Calculated properties

r2SCAN+U predicts that rhombohedral Ni$_{2}$O$_{3}$ (R$\bar{3}$) has a density ρ of 6.04 g/cm^3 and a decomposition energy (negative if stable) of 41 meV per atom. Experimentally, Ni2O3 (phase not stated) has a density of 4.83 g/cm³.
DFT-HSE06 predicts that PbSnO4 (Cmmm) has an atomic volume of 12.9 A^3/atom.
r2SCAN+rVV10 predicts that Bi8Te9 (R-3m) has a bulk modulus K of 31 GPa.
DFT-HSE06 gives layered α-AlLiO$_{2}$ a calculated bandgap energy of 8.45 eV.
DFT-r2SCAN predicts that tetragonal SnRb$_{4}$O$_{4}$ (I4$_{1}$/acd) has a net magnetic moment μ of 0.00 μB/atom.
DFT-r2SCAN predicts that tetragonal Al$_{5}$ZnTa$_{2}$ (P4/mmm) has a calculated bandgap energy of 0.00 eV.
HSEsol predicts that tetragonal Be$_{4}$MgTe$_{5}$ (I$\bar{4}$) has a net magnetic moment μ of 0.00 μB/atom.
DFT-r2SCAN gives orthorhombic IrAuAg$_{2}$S$_{4}$ (Pbam) a density ρ of 7.72 g/cm^3, a decomposition energy (negative if stable) of 8 meV per atom and an E$_{coh}$ of 3.78 eV atom⁻¹.
r2SCAN+U gives trigonal Ga$_{2}$ScCu$_{3}$O$_{6}$ (P$\bar{3}$m1) a net magnetic moment μ of 0.00 μB/atom.
at 0 K, r2SCAN gives monoclinic WVAgO$_{6}$ (Cc) a maximum r$_{ij}$^S of 54.37 pm/V, a maximum clamped EO figure of merit n³r/ε$_{r}$ (ε$_{r}$ in the field direction) of 18.20 pm/V and a clamped n³r along the optimal direction of 623.3 pm/V.
Boltzmann equation in PET-MAD, on a structure that the potential relaxed and DFT didn't predicts that Ba4Al6O12Te (I-43m) (temperature: 300) has an off-diagonal fraction κ$_{OD}$/κ$_{L}$ at 300 K (phonon Boltzmann transport, MLFF) of 13.00 %, a 4ph share of the total scattering rate of heat-carrying phonons at 300 K (phonon BTE with an ML potential) of 5.0 %, a mean free path above which phonons carry half of the heat at 300 K (Boltzmann transport, machine-learned potential) of 11.1 nm, a phonon thermal conductivity along a at 300 K from the BTE with MLIP force constants of 3.41 W m⁻¹ K⁻¹, a MLIP-based phonon thermal conductivity in the b direction at 300 K from Boltzmann transport theory of 3.41 W m⁻¹ K⁻¹ and a phonon thermal conductivity along the c axis at 300 K from the BTE with an ML potential of 3.41 W m⁻¹ K⁻¹.
DFT-HSE06 predicts that cubic Ta$_{8}$K$_{7}$RbO$_{24}$ (Pm$\bar{3}$m) has a calculated bandgap energy of 3.64 eV.
AMSET without the carriers' screening of phonons (r2SCAN's bands fitted to HSE06's, with spin-orbit coupling) predicts that orthorhombic InY$_{3}$Te$_{6}$ (Cmc2$_{1}$) (temperature: 900, bands: hse06, carriers: holes, doping: 19) has an AMSET-predicted Seebeck coefficient α at n$_{h}$ = 10¹⁹ cm⁻³ and T = 900 K of 429 μV/K, a maximum p-type power factor at 900 K from AMSET of 7.3 μW/(cm K²), an AMSET best-axis power factor S²σ at optimal hole doping at 900 K of 11.6 μW/(cm K²), a best-to-worst-axis S²σ ratio at 900 K from AMSET, at the hole concentration that maximises the best-axis S²σ of 2.6 and a p-type zT_max at 900 K for an assumed κ$_{lat}$ of 0.53.
DD-r2SCANH gives monoclinic Al$_{3}$ScO$_{6}$ (Cm) a difference between the lowest direct and fundamental band gaps (E$_{dir}$ − E$_{g}$) in DD-r2SCANH of 0.25 eV.
DFT-HSE06 gives trigonal MoTa$_{2}$TiSr$_{2}$O$_{12}$ (P3) (remark: without LO-TO splitting) a top zone-centre optical mode of 847 cm^-1.
DFT-r2SCAN predicts that an orthorhombic Rb$_{2}$WO$_{6}$Se(001) slab (Pnma) has an E$_{surf}$ of 0.20 J/m^2.
DFT-r2SCAN predicts that orthorhombic Pd$_{2}$Sr$_{3}$BaO$_{6}$ (Pmm2) has an E$_{f}$ of -2.25 eV atom⁻¹.
G0W0 from r2SCAN, with spin-orbit coupling where it matters, at 300 K predicts that hexagonal NbKS$_{2}$ (P$\bar{6}$m2) has an n-type DOS effective mass m$_{d}$* at the G₀W₀ level of 3.25 mₑ.
DFT-r2SCAN gives orthorhombic CuLaSi$_{2}$ (Cmcm) an α²F-weighted log-average phonon energy from r2SCAN of 15.3 meV, a λ$_{L}$ (clean limit) of 68 nm, a r2SCAN superconducting coherence length in the clean limit of 2396 nm and a λ⟨ω²⟩ (r2SCAN) of 190 meV².
DFT-r2SCAN predicts that hexagonal ScNaB$_{4}$ (P6/mmm) has a bulk modulus K of 121 GPa.
G0W0 from r2SCAN, with spin-orbit coupling where it matters, averaged at 300 K, over all directions predicts that cubic ordered GaSb$_{0.25}$As$_{0.75}$ (P$\bar{4}$3m) has a G₀W₀ mean hole effective mass m$_{h}$* of 0.34 mₑ.
a learned potential, on a structure that the potential relaxed and DFT didn't predicts that LaZnSb2 (P21/c) has a mean atomic volume of the structure optimised with a machine-learned potential and not with DFT of 26.36 A^3/atom, a MLIP formation energy (MLIP-relaxed structure, no DFT relaxation) of -0.817 eV atom⁻¹ and a ML-potential decomposition energy (negative if stable, structure relaxed by the potential and not by DFT) of -6 meV per atom.
DFT-r2SCAN predicts that the (01-15) surface of Na4Cl (R-3m) has an E$_{surf}$ of 0.19 J/m^2.
HSEsol, of the electrons alone, at long wavelengths predicts that AgAuI2 (C2/c) has a birefringence δ of 0.384 and a refraction index of 2.307.
DD-RSH-CAM with spin-orbit coupling gives LaMg2TaN4 (I-42m) a calculated DD-RSH-CAM direct–fundamental gap difference E$_{g}$,dir − E$_{g}$ of 0.40 eV.
G0W0 from r2SCAN gives Zr3Ni3Sb4 (I-43d) (start: r²SCAN) a minimum direct G0W0 band gap (r2SCAN starting point) of 0.98 eV and a difference between the direct and fundamental band gaps (G0W0 from r2SCAN) of 0.18 eV.
DFT-r2SCAN gives a rhombohedral W$_{4}$Ti$_{3}$C$_{7}$(01$\bar{1}$8) slab (R$\bar{3}$m) a work function of 4.07 eV.
DFT-r2SCAN predicts that AlW2O6 (P42/mnm) has a net magnetic moment μ of 0.00 μB/atom.
r2SCAN+rVV10 predicts that rhombohedral Pb$_{4}$CaSe$_{5}$ (R$\bar{3}$m) has a density ρ of 7.38 g/cm^3, a decomposition energy (negative if stable) of 13 meV per atom and an E$_{coh}$ of 3.80 eV atom⁻¹.
DFT-r2SCAN gives orthorhombic Fe$_{2}$TlTe$_{2}$ (Cmmm) a highest magnetic moment on any atom of 3.04 μ_B, a saturation magnetization of 0.00 T and a magnetic energy difference ΔE = E$_{other}$ − E$_{FM}$ (lowest-energy other order) of -92 meV per magnetic atom.
DFT-r2SCAN gives Ir2B (P42/mnm) an E$_{f}$ of 0.13 eV atom⁻¹.
r2SCAN+rVV10 predicts that trigonal YLi$_{3}$Sb$_{2}$ (P$\bar{3}$m1) has a net magnetic moment μ of 0.00 μB/atom.